First-principles data

When the band of the rock of CH3 bonded to Si (the highest in wavenumber of 3 such; 3 modes per cell) at the reacting site after the step O-H* + SiMe3(NMe2) → O-SiMe3* + HNMe2 on α-quartz SiO2(10-10) with a vicinal OH density of 7.6 per nm² (cell area 1.3 nm²) is calculated with r2SCAN+rVV10 (remark: not checked against measurements; the product may have lower forms), the IR intensity per cell with the field normal to the surface is 79 km/mol.